First-principles data

| formula | system | theory | remark | result |
|---|---|---|---|---|
| 2×1-reconstructed clean Si(001) | neutral S atom on Si's site, in-plane supercell area 2.36 nm² | RPBE//r2SCAN+rVV10 | r2SCAN+rVV10 missed its lab check; the dopant has lost some of that site's bonds; the reference's carrier lies at the surface, so it depends on that one's depth | layer-9-to-layer-6 segregation energy, negative values favour segregation -0.14 eV |
| C substituting for Si, plus added H, near the SiO2/Si(001) interface in structural model 3 | at a depth of 3.6 Å in the Si from interface 1 | r2SCAN meta-GGA | one site in one model; not checked against measurements | passivation energy E_pass vs. molecular H2 (EF = Ev + Eg/2 of Si, exothermic if negative) 0.21 eV |